DFT results

With DFT-PBEsol, we obtain for zircon-type bismuth vanadate a Hill shear modulus of 37.15 GPa, a Young's modulus E in the Hill approximation of 101.2 GPa, an elastic tensor component C11 of 202.0 GPa, an elastic tensor component C12 of 44.92 GPa, an elastic tensor component C13 of 89.20 GPa and an elastic tensor component C33 of 284.5 GPa.
With r²SCAN+rVV10, we obtain for Mo2CrMn3 in R-3m ((0001) in-plane biaxial strain of +1%, no out-of-plane cell relaxation) an average DOS within approximately ±0.2 eV of the Fermi level of 1.375 states/eV per atom, an energy relative to the unstrained structure of 5.109 meV/atom and a half-trace of the in-plane stress tensor (compression negative) of 6.403 GPa.
Calculations on ZrZn6 in Fm-3m with MACE-MPA-0 (machine-learned potential) yield a lowest ω_opt(Γ) (< 0 if imaginary) of 49.38 cm⁻¹.
With r²SCAN+D3(BJ), we obtain for As4Se3SCl4 in Cm an electron effective mass m* of 0.51 m0.
Calculations on VNi in P2_1/m with MN12-L yield an average DOS within approximately ±0.2 eV of the Fermi level of 1.144 states/eV per atom and an average band velocity magnitude at EF of 2.742 10⁵ m/s.
With DFT-PBEsol, we obtain for BaVNiP2 in I-4m2 ((110) in-plane biaxial strain of +1.6%, no out-of-plane cell relaxation) a lowest ω_opt(Γ) (< 0 if imaginary) of 78.49 cm⁻¹.
With DFT-r2SCAN, we obtain for Au4In7Pd in P-43m an a-axis length of 6.497 Å, a D_calc of 10.28 g/cm^3 and an average nearest-neighbour interatomic distance of 2.811 Å.
Calculations on La3H2FCl6 in Cm with r²SCAN+D3(BJ) (remark: doubtful) yield an electron effective mass m* of 7.83 m0.
With MS-PBEl, we obtain for SrHg2In2 in I4/mmm a cell volume per atom of 27.3 Å3/atom.
Calculations on Nb2SiC in P6_3/mmc (cell parameters taken from Nb2GaC) with DFT-PBEsol yield an average DOS within approximately ±0.2 eV of the Fermi level of 0.522 states/eV per atom.
With r²SCAN+D3(BJ), we obtain for LuZnPO in R-3m an enthalpy of formation of -2.06 eV atom⁻¹.
Calculations on Mg2CdZnO4 in R3m with B1WC yield a theoretical lowest direct bandgap of 2.899 eV.